First-principles data

Zr6Co7Al16 [Fm-3m], +0.5% uniaxial strain along [001]; PBEsol; cell volume per atom 14.6 A^3/atom